Formula, Space group, Case, Functional, Volume per atom [A^3/atom]
AlGa6As6Sb, "Cm, No. 8", external pressure of 2 GPa, GFN1-xTB (tight binding), 23.6
Eu2Zn3Si, Pmc21, -, PBE+U, 22.4